DFT results

When Ge1 N5 Nb1 Y2 in Cmc2_1 is calculated with DFT-r2SCAN, the Nb 4d electron count per atom (filled states) is 2.9, the niobium 4d band centre (filled states only, valence band top at zero) is -3.62 eV, the N 2p electron count per atom (filled states) is 4.2 and the nitrogen 2p band centre (filled states only, valence band top at zero) is -2.67 eV.
We ran r2SCAN+U on MgVO2 in Fd-3m and found that its ∂E_g/∂p is 33.0 meV/GPa, its calculated change in band gap per unit volumetric strain is -5.80 eV, its calculated dE_g^dir/d ln V is -5.80 eV, its slope of ln(magnetic moment) vs. ln(volume) is 0.25 and its bulk modulus −V(∂P/∂V) is 176 GPa.
We ran r2SCAN+rVV10 on C15H19NO3S in P-1 and found that its d_NN(H–N) is 1.02 Å, its d_NN(C–H) is 1.08 Å, its d_NN(C–O) is 1.21 Å, its nearest-neighbour spacing d(C–C) is 1.39 Å, its d_NN(C–N) is 1.46 Å and its d_NN(C–S) is 1.80 Å.
When SrPtSb in P63/mmc is calculated with r2SCAN+rVV10, the volume per atom is 26.6 Å3/atom.